{"formula": "Fe-Co-Ni-Ga compound Fe3Co4NiGa2", "sg": "R3m", "xc": "GGA-PBEsol", "D_calc [g/cm³]": 8.89, "N(EF) [per eV per atom]": 1.12}
{"formula": "Ba2NBr", "sg": "R-3m", "xc": "the RPA on the volume (on PBEsol's orbitals)", "RPA equilibrium volume [Å^3/atom]": 29.02}